Computed values

PtPdMnO6 (space group P-31c), ferromagnetic | rev-vdW-DF2 | theoretical band-gap energy: 0.91 eV
Sn2Hg5S7 (space group C2/m), under 2 GPa pressure | HSEsol | theoretical band-gap energy: 0.00 eV
CoFe4Se8 (space group C2/m) | HISS | theoretical band-gap energy: 0.00 eV
HfScIr2 (space group P42/mmc) | HSE06 | theoretical band-gap energy: 0.00 eV
C18H16N2O4 (space group P-1), (100) biaxial strain, ε = -3% | PBEsol0 | theoretical band-gap energy: 4.20 eV
Ru5Nb3Ti2 (space group P4/mmm), +1.5% shear deformation between [001] and [110] | HISS | theoretical band-gap energy: 0.00 eV
C4H6N4O3Se2 (space group P-1), under 3 GPa pressure | DD-RSH-CAM | theoretical band-gap energy: 5.53 eV
scheelite-type NaO4I, (001) biaxial strain, ε = -0.5% | HSE06@PBE | theoretical band-gap energy: 3.93 eV
SnCu2S3 (space group P-3m1) | LDA | theoretical band-gap energy: 0.00 eV
epsilon-TiO | PBEsol | theoretical band-gap energy: 0.00 eV
BaGe3O4 (space group P-62c), +2.4% biaxial strain in the (10-10) plane | B3LYP | theoretical band-gap energy: 3.77 eV
CrMgF6 (space group R-3) | PBEsol | theoretical band-gap energy: 0.00 eV